First-principles data

Within PBEsol, LiScS2 in R-3m (+1.5% uniaxial strain along [1-100]) is found to have a cell volume per atom of 17.4 Å³/atom.